DFT results

| Compound | Symmetry | Method | Result |
|---|---|---|---|
| YSc$_{4}$Ag$_{5}$ | P4/mmm, no. 123 | r2SCAN meta-GGA | mean Bader charge (Y) 1.56 e; mean Bader charge (Sc) 1.55 e; mean Bader charge (Ag) -1.55 e |
| BaHfS3 | P4/mbm | r2SCAN meta-GGA | mean Bader charge (Ba) 1.56 e; mean Bader charge (Hf) 2.27 e; mean Bader charge (S) -1.27 e |
| Ba$_{4}$Ir$_{3}$NbO$_{12}$ | R$\bar{3}$m, no. 166 | r2SCAN meta-GGA | mean Bader charge (Ba) 1.63 e; mean Bader charge (Ir) 1.57 e; mean Bader charge (Nb) 2.78 e; mean Bader charge (O) -1.17 e |
| MnZn2 | P6/mmm | r2SCAN meta-GGA | mean Bader charge (Mn) 0.52 e; mean Bader charge (Zn) -0.26 e |
| YCuGa | Pnma, no. 62 | r2SCAN meta-GGA | mean Bader charge (Y) 1.66 e; mean Bader charge (Cu) -0.85 e; mean Bader charge (Ga) -0.81 e |
| C$_{16}$H$_{12}$CdN$_{6}$O$_{4}$ | C2/c, no. 15 | r²SCAN+rVV10 | mean Bader charge (Cd) 1.36 e; mean Bader charge (C) 0.49 e; mean Bader charge (O) -1.25 e; mean Bader charge (N) -0.99 e; mean Bader charge (H) 0.15 e |
| La$_{5}$Au$_{2}$O$_{2}$ | Fmmm, no. 69 | r²SCAN+rVV10 | mean Bader charge (La) 1.41 e; mean Bader charge (Au) -2.09 e; mean Bader charge (O) -1.44 e |
| Ca7SnN6 | Ibam | r2SCAN meta-GGA | mean Bader charge (Ca) 1.41 e; mean Bader charge (Sn) 1.69 e; mean Bader charge (N) -1.93 e |
| HfP2O7 | P21/c | r2SCAN meta-GGA | mean Bader charge (Hf) 2.88 e; mean Bader charge (P) 3.92 e; mean Bader charge (O) -1.53 e |
| Sr2LaRhO6 | P21/c | r2SCAN meta-GGA | mean Bader charge (Sr) 1.62 e; mean Bader charge (La) 2.06 e; mean Bader charge (Rh) 1.85 e; mean Bader charge (O) -1.19 e |
| Ta$_{2}$Pt$_{9}$Ag | P4/mmm, no. 123 | r2SCAN meta-GGA | mean Bader charge (Ta) 1.87 e; mean Bader charge (Pt) -0.45 e; mean Bader charge (Ag) 0.26 e |
| La4In5S13 | Pbam | r2SCAN meta-GGA | mean Bader charge (La) 1.94 e; mean Bader charge (In) 1.36 e; mean Bader charge (S) -1.12 e |
| TiMn$_{4}$Pd$_{15}$ | P4/mmm, no. 123 | r2SCAN meta-GGA | mean Bader charge (Ti) 1.60 e; mean Bader charge (Mn) 0.97 e; mean Bader charge (Pd) -0.36 e |
| C$_{5}$H$_{8}$N$_{2}$O | P$\bar{1}$, no. 2 | r²SCAN+rVV10 | mean Bader charge (C) 0.52 e; mean Bader charge (H) 0.16 e; mean Bader charge (O) -1.25 e; mean Bader charge (N) -1.33 e |
| YRhSn | P-62m | r2SCAN meta-GGA | mean Bader charge (Y) 1.67 e; mean Bader charge (Rh) -1.42 e; mean Bader charge (Sn) -0.25 e |
| Mg3BN3 | P63/m | r2SCAN meta-GGA | mean Bader charge (Mg) 1.70 e; mean Bader charge (B) 2.14 e; mean Bader charge (N) -2.42 e |